monoclinic In<sub>2</sub>Te<sub>2</sub>S<sub>3</sub> (space group C2/m)
functional: HSE06+D3
D<sub>calc</sub>: 4.722 g cm⁻³
mean nearest-neighbour distance: 2.595 Å
cell parameter along the b axis: 3.891 Å
cell length c: 9.538 Å
lattice parameter β (conventional cell): 124.1 degrees
avg. NN distance at the In site (4 neighbors): 2.573 Å